DFT results

When the aqueous [BiF(OH)(H2O)3]⁺ ion (square pyramidal, singlet) is calculated with B3LYP-D4/C-PCM with 12 explicit outer waters, the Bi–F bond length (avg.) is 2.273 Å, the average Bi–O(hydroxide) bond length is 2.146 Å, the average bismuth–water bond length is 2.442 Å, the count of donated hydrogen bonds to outer-sphere water is 7 and the number of H-bonds accepted by the solute from the outer waters is 4.